* wurtzite GaN with 33.3% Lu on the cation sublattice, film orientation (0001), +3% biaxial strain, Ga₃₂Lu₁₆N₄₈ simulation cell, one quasi-random structure: r2SCAN+rVV10 (remark: this method missed its lab check) basal-plane high-frequency permittivity ε∞,11, 3 ∥ c 5.98, electronic dielectric constant along [0001] 6.08
* wurtzite AlN with 41.7% Sc on the cation sublattice, film orientation (0001), -1% biaxial strain, Al₂₈Sc₂₀N₄₈ simulation cell, one quasi-random structure: DFT-LDA (remark: the same calculation in r2SCAN+rVV10 missed its lab check) basal-plane high-frequency permittivity ε∞,11, 3 ∥ c 5.55, electronic dielectric constant along [0001] 5.87
* Mg and Hf co-doped wurtzite Al₀.₆₇Sc₀.₃₃N (2.08% and 2.08% of cation sites, respectively), zero stress, one Al₃₀Sc₁₆HfMgN₄₈ special quasirandom structure (SQS): DFT-LDA (remark: the same calculation in r2SCAN+rVV10 missed its lab check) basal-plane high-frequency permittivity ε∞,11, 3 ∥ c 5.42, electronic dielectric constant along [0001] 5.75
* Zn and Sn co-doped wurtzite AlN (25% and 25% of cation sites, respectively), zero stress, one Al₂₄Zn₁₂Sn₁₂N₄₈ special quasirandom structure (SQS): GGA-PBEsol (remark: the same calculation in r2SCAN+rVV10 missed its lab check; the gap is narrow, which makes responses unsure) basal-plane high-frequency permittivity ε∞,11, 3 ∥ c 6.32, electronic dielectric constant along [0001] 6.72
* Ce-substituted wurtzite Zn₀.₆₇Mg₀.₃₃O (cation-site fraction 4.17%) with compensating cation vacancies (cation-site fraction 4.17%), zero stress, one Zn₂₈Mg₁₆Ce₂O₄₈ special quasirandom structure (SQS): r²SCAN (remark: the same calculation in r2SCAN+rVV10 missed its lab check) basal-plane high-frequency permittivity ε∞,11, 3 ∥ c 3.69, electronic dielectric constant along [0001] 3.79
* wurtzite Ga₀.₇₅Sc₀.₂₅N with oxygen substituted on 6.25% of anion sites and a compensating cation-vacancy concentration of 2.08% of cation sites, zero stress, one Ga₃₅Sc₁₂N₄₅O₃ special quasirandom structure (SQS): r2SCAN+rVV10 (remark: this method missed its lab check) basal-plane high-frequency permittivity ε∞,11, 3 ∥ c 5.53, electronic dielectric constant along [0001] 5.66
* wurtzite Ga₀.₇₅Sc₀.₂₅N with 4.17% Gd on the cation sublattice, zero stress, one Ga₃₄Sc₁₂Gd₂N₄₈ special quasirandom structure (SQS): r2SCAN+rVV10 (remark: this method missed its lab check) basal-plane high-frequency permittivity ε∞,11, 3 ∥ c 5.80, electronic dielectric constant along [0001] 5.91
* wurtzite Al₀.₆₇Sc₀.₃₃N with 16.7% B on the cation sublattice, film orientation (0001), +1% biaxial strain, Al₂₄Sc₁₆B₈N₄₈ simulation cell, one quasi-random structure: r²SCAN (remark: the same calculation in r2SCAN+rVV10 missed its lab check) basal-plane high-frequency permittivity ε∞,11, 3 ∥ c 5.26, electronic dielectric constant along [0001] 5.38
* wurtzite Al0.75Sc0.25N with La on 8.33% of the cation sites, (0001) film at -1% biaxial strain, one quasi-random Al32Sc12La4N48 cell: r2SCAN+rVV10 (remark: this method missed its lab check) basal-plane high-frequency permittivity ε∞,11, 3 ∥ c 5.28, electronic dielectric constant along [0001] 5.41
* Si-substituted wurtzite Al₀.₇₅Sc₀.₂₅N (cation-site fraction 6.25%) with compensating cation vacancies (cation-site fraction 2.08%), film orientation (0001), +1% biaxial strain, Al₃₂Sc₁₂Si₃N₄₈ simulation cell, one quasi-random structure: r²SCAN (remark: the same calculation in r2SCAN+rVV10 missed its lab check) basal-plane high-frequency permittivity ε∞,11, 3 ∥ c 4.80, electronic dielectric constant along [0001] 5.01
* wurtzite AlN with 8.33% Y on the cation sublattice, the Y atoms occupying only every other basal plane, fully relaxed Al₄₄Y₄N₄₈ supercell: r2SCAN+rVV10 (remark: this method missed its lab check) basal-plane high-frequency permittivity ε∞,11, 3 ∥ c 4.48, electronic dielectric constant along [0001] 4.59
* wurtzite ZnO with Li on 25% of the cation sites and B on 25% of the cation sites, stress-free, one quasi-random Zn24Li12B12O48 cell: DFT-LDA (remark: the same calculation in r2SCAN+rVV10 missed its lab check) basal-plane high-frequency permittivity ε∞,11, 3 ∥ c 3.63, electronic dielectric constant along [0001] 3.70
* wurtzite AlN with 33.3% Lu on the cation sublattice, film orientation (0001), +3% biaxial strain, Al₃₂Lu₁₆N₄₈ simulation cell, one quasi-random structure: r²SCAN (remark: the same calculation in r2SCAN+rVV10 missed its lab check) basal-plane high-frequency permittivity ε∞,11, 3 ∥ c 5.03, electronic dielectric constant along [0001] 5.25
* wurtzite AlN with Mg on 12.5% of the cation sites and W on 4.17% of the cation sites, stress-free, one quasi-random Al40Mg6W2N48 cell: r²SCAN (remark: the same calculation in r2SCAN+rVV10 missed its lab check) basal-plane high-frequency permittivity ε∞,11, 3 ∥ c 4.50, electronic dielectric constant along [0001] 4.86
* Sr and Sn co-doped wurtzite GaN (12.5% and 12.5% of cation sites, respectively), zero stress, one Ga₃₆Sr₆Sn₆N₄₈ special quasirandom structure (SQS): r2SCAN+rVV10 (remark: this method missed its lab check; the gap is narrow, which makes responses unsure) basal-plane high-frequency permittivity ε∞,11, 3 ∥ c 6.16, electronic dielectric constant along [0001] 6.30
* wurtzite GaN with 4.17% Er on the cation sublattice, zero stress, one Ga₄₆Er₂N₄₈ special quasirandom structure (SQS): r2SCAN+rVV10 (remark: this method missed its lab check) basal-plane high-frequency permittivity ε∞,11, 3 ∥ c 5.48, electronic dielectric constant along [0001] 5.63